DFT results

compound, space group, functional, remark, result
trigonal Pb3Se9SrTa2, "P-3m1, No. 164", MACE-MPA-0 (machine-learned potential), without LO-TO splitting, highest-frequency Γ mode without LO–TO splitting 258 cm^-1
trigonal As2Bi2Hf3Ti, "P3m1, No. 156", r²SCAN, -, crystallographic density D_x 10.96 g/cc; average nearest-neighbour interatomic distance 2.707 angstrom; length of lattice vector a 3.903 angstrom; lattice constant c 13.21 angstrom; Ti-site bond length averaged over the 3 nearest neighbours 2.567 angstrom